1. tetragonal Sr2Ir3CuSn4 (No. 115): DFT-r2SCAN hyperbolic spectral bandwidth Δ(ħω) 0.00 eV, average interband dielectric loss factor ε″ over the 800–2500 nm band 41
2. monoclinic Pt3Cu2Zn4 (No. 12): DFT-r2SCAN ρλ along the worst axis 14.1 ×10⁻¹⁶ Ω m²